Simulation summary

formula & symmetry & case & method & RPA-corrected E$_f$(V_N) [eV] \\
\hline
niobium nitride (Nb$_4$N$_5$) & I4/m, No. 87 & point defect V$_{N}$[0] & r2SCAN with the RPA's correction & 2.26 \\
sodium beryllium nitride (NaBeN) & Cmce, No. 64 & point defect V$_{N}$[0] & r2SCAN with the RPA's correction & 4.10 \\
scandium hafnium nitride (ScHf$_6$N$_8$) & Fm$\bar{3}$m, No. 225 & point defect V$_{N}$[0] & r2SCAN with the RPA's correction & 3.70 \\
Hf2CN & R-3m & neutral N vacancy & r2SCAN with the RPA's correction & 3.52 \\